Simulation summary

According to HISS, VMoN (vanadium molybdenum nitride) (P31m, No. 157) (using the TiMoN cell parameters) has a density of states within about 0.2 eV of the Fermi level of 0.490 states/eV per atom.

At the r²SCAN level, NbB2 (I41/amd) shows a density of states within about 0.2 eV of the Fermi level of 0.320 states/eV per atom, a Drude plasma energy (mean over directions) of 8.229 eV, a Drude plasma energy (in the basal plane) of 8.357 eV, a Drude plasma energy (along c) of 7.965 eV, a resistivity times mean free path, ρλ (mean over directions) of 6.318 10⁻¹⁶ Ω m² and a resistivity times mean free path, ρλ (in the basal plane) of 6.135 10⁻¹⁶ Ω m².

At the LDA level, NbZn2Ga (P4/mmm) (-2.25% uniaxial strain along [100]) shows a density of states within about 0.2 eV of the Fermi level of 0.217 states/eV per atom and a mean Fermi velocity of 7.316 10⁵ m/s.

According to SCAN, AgCu2Sn (P4mm) has a density of states within about 0.2 eV of the Fermi level of 0.260 states/eV per atom and a mean Fermi velocity of 9.555 10⁵ m/s.

According to rVV10, Ti₃S₅Te (P31m, No. 157) has a density of states within about 0.2 eV of the Fermi level of 0.255 states/eV per atom, a shear modulus (Hill average) of 22.84 GPa, a Young's modulus (Hill average) of 56.46 GPa, an elastic constant C11 of 116.9 GPa, an elastic constant C12 of 25.55 GPa and an elastic constant C13 of 12.24 GPa.

According to r²SCAN, intermetallic Zr₂TiAu (P4/mmm, No. 123) (biaxial ε∥ = +0.8%, (100) plane) has a density of states within about 0.2 eV of the Fermi level of 0.854 states/eV per atom, an energy relative to the unstrained cell of 1.345 meV/atom and a mean in-plane stress, positive in tension of 1.474 GPa.

According to PBEsol, Zr2Ru3PdSi3 (Amm2) has a density of states within about 0.2 eV of the Fermi level of 0.674 states/eV per atom, a shear modulus (Hill average) of 77.80 GPa, a Young's modulus (Hill average) of 208.1 GPa, a Poisson's ratio (Hill average) of 0.338, a longitudinal speed of sound in a polycrystal of 6.158 km/s and a transverse speed of sound in a polycrystal of 3.050 km/s.

At the PBEsol level, Nb6PdGa (Pm-3) shows a density of states within about 0.2 eV of the Fermi level of 1.498 states/eV per atom, a shear modulus (Hill average) of 68.78 GPa, a Young's modulus (Hill average) of 184.0 GPa, an elastic constant C11 of 322.0 GPa, an elastic constant C12 of 122.8 GPa and an elastic constant C44 of 53.46 GPa.